{"formula": "orthorhombic tin monoxide", "sg": "Pmn21, no. 31", "xc": "rev-vdW-DF2", "energy relative to the Cmce structure [meV/atom]": -39.27}